Simulation summary

HSE06 on r2SCAN+rVV10 geometries run on monoclinic (P21/c) ZrO2, clamped to the polar phase's (111) plane at -3% biaxial strain, in its own lowest orientation (remark: not checked against measurements) finished: theoretical energy band gap = 5.5 eV
ωB97X-D3(BJ) run on reactant complex of the gas-phase reaction MoCl5 + cyclo[NHSiH2NHSiH2] → Mo(cyclo[NSiH2NHSiH2])Cl4 + HCl, doublet; second reactant: a molecular model of a silazane ring of two Si; surface modeled: silicon nitride finished: Hirshfeld partial charge summed over the first reactant's atoms = -0.10 e, net spin population on the first reactant fragment = 0.99
transition-state theory on optB88-vdW//r2SCAN+rVV10 run on clean Cu(111), reaction Hf(NMe2)4 → Hf(NMe2)3* + NMe2* (Hf(NMe2)4 = tetrakis(dimethylamido)hafnium) at a full inhibitor layer of pyridine (bound by pyridine → C5H4N* + ½ H2; 4.7 per nm²), less one molecule per cell,, 1.48 nm² periodic slab, gas held at 10 Pa (remark: not checked against measurements; from a constrained structure, not a true saddle; the final products' energy is unknown; the inhibitors move aside, over an unknown barrier; with estimated vibrations) finished: log10 of the site-normalised net rate (s⁻¹) at 150 °C, parallel reactions not considered = -27.5, log10 of the site-normalised net rate (s⁻¹) at 250 °C, parallel reactions not considered = -23.3, log10 of the site-normalised net rate (s⁻¹) at 350 °C, parallel reactions not considered = -20.4
rev-vdW-DF2 run on clean Ru(0001), band of the S-C stretch of CH2 bonded to C and S (mixed with the skeletal bend at Ru bonded to 9 Ru and S; one mode per cell) at the reacting site after the step EtSH → SEt* + H* (EtSH dissociates at a bond to H), lateral cell size 1.0 nm² (remark: the product may have lower forms) finished: average length of the bonds undergoing the stretching vibration = 1.853 Å
DD-r2SCAN run on monoclinic HfO2, hafnium vacancy (V_Hf), M_tot = 0 μ_B at q = -2, M_tot = 1 μ_B at q = -3, metastable state at q = -3 (remark: one charge is never the lowest (negative U); a lower electronic state was found; the carrier changes its orbital on the way; one vibration describes it poorly; such barriers missed their lab check, and real ones can be far lower) finished: nonradiative electron capture barrier in the Marcus approximation, charge state -2 before capture = 0.01 eV
HSE06+rVV10 on r2SCAN+rVV10 geometries run on single Rh adatom on a free-standing pristine 1T-SnS2 monolayer (remark: the same calculation in r2SCAN+rVV10 missed its lab check) finished: binding strength at the deepest site, measured from the isolated atom (positive if bound) = 4.19 eV, transition-state energy for penetration relative to the free atom = -2.18 eV
r2SCAN-D4//ωB97X-D3(BJ) run on gas-phase dissociation SiH2(OSiMe3) → SiH(OSiMe3) + H (remark: not checked against measurements) finished: ΔE_diss(0 K) = 2.68 eV
PBE0-D3(BJ) run on gaseous Ti(nBu)Cl3 finished: electric dipole moment = 2.34 D, energy of the highest-lying occupied molecular orbital = -8.13 eV, theoretical ε_LUMO − ε_HOMO = 5.21 eV, zero point energy = 328.2 kJ mol⁻¹, S⦵(298 K) = 465 J/(mol K), harmonic wavenumber of the most intense infrared absorption = 504 cm⁻¹
scalar-relativistic MP2 run on isolated Li⁰–Sc⁰ atom pair, lowest-lying state found, classical elastic scattering, repulsive part of the interaction, vs. relative kinetic energy (remark: not checked against measurements) finished: σMT(E = 100 eV) = 1.66 Å², σMT(E = 300 eV) = 0.759 Å², σMT(E = 1000 eV) = 0.292 Å², σMT(E = 3000 eV) = 0.0999 Å²
r2SCAN run on 4H-SiC, carbon divacancy (V_C–V_C), C_k–C_k site pair, M(q = +1) = 1 μ_B, M(q = 0) = 0 μ_B (remark: such values missed their lab check) finished: emission linewidth at 0 K for electron capture by the +1 charge state = 0.38 eV, PL band width W(0 K) for hole capture by the 0 state = 0.37 eV
RPBE ΔSCF on r2SCAN+rVV10 geometries run on bare Ir(111), surface Ir atom (bonded to 9 Ir, and to Cl and Mo of the adsorbate; 0.1 Å above the adsorbate-free surface's top heavy atom; one of 2 alike) beside intact adsorbed MoCl5, coverage 0.98 per nm² (remark: its lab check passed, but had no case like this; may be in another magnetic state) finished: Fermi-referenced Ir 4f7/2 XPS binding energy calibrated to a single measured peak = 60.52 eV, Ir 4f7/2 core-level shift with respect to the substrate line = -0.29 eV
r2SCAN run on amorphous Ga2O3, Ga atom (neighbours O at 1.85, 1.88, 1.92 and 2.22 Å; nearest metal Ga at 3.00 Å; 1.54 Å from the defect) with the most spin in its sphere at an O vacancy (charge +1; the missing O was bonded to 3 Ga; nearest metals Ga at 1.5 Å, Ga at 1.8 Å, Ga at 2.3 Å, Ga at 3.2 Å and Ga at 3.3 Å) (remark: a learned potential made the glass; this form is never the stable one in HSE06) finished: s contribution to the local spin moment in the PAW sphere = 0.060 electrons, spin-up minus spin-down p occupancy of the atom's PAW sphere = 0.070 electrons, on-site d spin population (PAW sphere) = 0.014 electrons
RPBE on rescaled r2SCAN geometries run on W in Im-3m, No. 229, vacancy-trapped nitrogen, equilibrated vacancies, P_NH3 = P_H2 = 1 bar, provided no compound phase forms (remark: not checked against measurements) finished: base-10 logarithm of the solid solubility of nitrogen at 100 °C in atoms per matrix atom = -39.5, base-10 logarithm of the solid solubility of nitrogen at 400 °C in atoms per matrix atom = -21.0, base-10 logarithm of the solid solubility of nitrogen at 800 °C in atoms per matrix atom = -12.3
rev-vdW-DF2 run on α-quartz SiO2(0001) surface with a geminal silanol density of 9.7 nm⁻², ordered monolayer of the aminosilane C14H16F17NSi (O-H* + R-SiMe2(NMe2) → O-SiMe2R* + HNMe2, R = 1H,1H,2H,2H-perfluorodecyl), coverage 2.44 molecules nm⁻², 2 per surface cell finished: gauche defect count of the molecular tails = 0 per cell, average number of bonds to the surface = 1 per molecule, average length of the bonds between the molecule's silicon and surface oxygen = 1.70 Å
r2SCAN run on amorphous In-Zn mixed oxide with a molar In-to-Zn ratio of 1:3, Zn atom (with a share of the trapped electrons; neighbours O at 1.92 and 1.94 Å; nearest metal Zn at 2.39 Å; 1.74 Å from the defect) at an O vacancy holding one H (charge -1; as H on metal; the missing O was bonded to 1 In and 3 Zn; nearest metals Zn at 1.5 Å, Zn at 1.7 Å, Zn at 1.8 Å, Zn at 2.6 Å and Zn at 2.9 Å) (remark: not checked against measurements; a learned potential made the glass; metals trap two of the electrons, and in HSE06 such forms are almost never as stable as charge +1; without the cell's charged background, about 0.2 eV higher per unit of positive charge; with the core hole its sign may differ) finished: initial-state zinc 1s core-electron binding energy minus its mean value in the film without defects = 1.28 eV, ΔEB(Zn 1s, initial state) with respect to the same site in the defect-free cell = 1.35 eV
r2SCAN+rVV10 run on non-polar orthorhombic (Pbcn) HfO2 with Si on 6.25% of the cation sites, stress-free, one quasi-random Hf30Si2O64 cell finished: Si effective coordination number = 5.8, mean Si bond length = 1.825 Å, Hf effective coordination number = 5.8, mean Hf bond length = 2.079 Å, O effective coordination number = 2.8, mean O bond length = 2.050 Å